Calculated properties

PtCuF₆ (space group P3̄1c); DFT (r2SCAN) (remark: doubtful: the cells may differ in a second way, such as a distortion that only some of them made, so their differences needn't come from the stated change); N(E) within ~0.4 eV of E_F: 0.340 states/eV per atom
BiLi₂SbTe₄ (space group P2/m); DFT (r2SCAN); lattice constant a: 7.538 Å; cell length b: 4.365 Å; c-axis length: 7.557 Å
Ni₆Pd₂N(111) slab (space group Fm3̄m), 4.2 Å thick; DFT (PBEsol); work function: 5.26 eV
AgNi₄Zr (space group F4̄3m), neutral silver-site vacancy, 24-atom cell, chemical potentials of the pure elements; r2SCAN+rVV10; defect formation enthalpy ΔH_f: 1.84 eV
Pt7Cu (space group Fm-3m), In substituting for Cu, 1 in 4; MACE-MPA-0 (machine-learned potential); energy of substitution: -0.89 eV
RuV₅Si₂ (space group P4̄m2), neutral ruthenium-site vacancy, 32 atoms/cell; DFT (r2SCAN); N(E) within ~0.4 eV of E_F: 0.715 states/eV per atom
NbHf₃VC₅(010) slab (space group Imm2), 4.5 Å thick; DFT (r2SCAN) (remark: doubtful); N(E) within ~0.2 eV of E_F: 0.416 states/eV per atom
ZrAgScS₄ (space group Imma), neutral silver-site vacancy, 28-atom cell, chemical potentials of the pure elements; optB88-vdW (remark: doubtful: it includes the strain energy of another functional's geometry); defect formation enthalpy ΔH_f: 1.03 eV
ordered GeS₀.₂₅Se₀.₇₅, substitutional gallium on the germanium site (site 3 of 4) in a sheet, substituted fraction x = 1/16; HISS (remark: doubtful); cell spin magnetic moment: 1 Bohr magnetons
Ni₂FeMn(112̄0) slab (space group R3m), 6.1 Å thick; hybrid DFT (HSE06) (remark: doubtful: it includes the strain energy of another functional's geometry); surface energy γ: 0.90 J/m^2
CoScC₂ (space group P4/nmm); DFT (r2SCAN); volume: 10.0 Å³/atom
Cu₂AgPt (space group I4/mmm); HSE03; N(E) within ~0.2 eV of E_F: 0.201 states/eV per atom; average Fermi velocity: 11.52 10⁵ m/s
BaSiF6 (space group Fm-3m); SevenNet-0 (machine-learned potential); formation energy: -3.45 eV/atom [observed: BaSiF6 (R-3m): formation enthalpy = -2894 kJ/mol (298 K)]
ZrTi2Sn2S10, As substituting for S (next to 3 Ti) in a sheet, 1 in 30; hybrid DFT (HSE06); work function: 6.31 eV
YSc2InN4 (space group Pmmm), Ge substituting for In, 1 in 4; LAK (remark: doubtful: it includes the strain energy of another functional's geometry); energy of substitution: 1.81 eV
SbSeCl (space group R3̄m), two-dimensional structure, 3 monolayers; DFT-LDA (remark: doubtful); valence band maximum below the vacuum level: 6.50 eV
ordered Hf₂.₅Zr₃.₅FeNi (space group C2); DFT (PBEsol); formation energy: -0.15 eV/atom
InCr₂Cl₆ (space group P3̄1m); SevenNet-0 (machine-learned potential); formation energy: -1.16 eV/atom
Nb₂Ta₂Hf(101̄1) slab (space group R3̄m), 11.7 Å thick; BEEF-vdW; calculated electronic band gap: 0.00 eV
NbRu2Fe (space group P4/mmm), (110) surface, 11.0 Å film; SevenNet-l3i5 (machine-learned potential); surface energy γ: 1.90 J/m^2
TaP (space group I41md), Sn substituting for Ta, 1 in 18; DFT-LDA (remark: doubtful: it includes the strain energy of another functional's geometry); energy of substitution: 4.54 eV
Ti2HfCN2 (space group P-3m1); hybrid DFT (HSE06); bulk modulus B_0: 284 GPa
CuY₂Se(100) slab (space group Cmcm), 7.7 Å thick; hybrid DFT (HSE06) (remark: doubtful: it includes the strain energy of another functional's geometry); surface energy γ: 1.21 J/m^2
Mo₃Nb₂Ta(010) slab (space group Amm2), 4.8 Å thick; DFT (r2SCAN); work function: 3.70 eV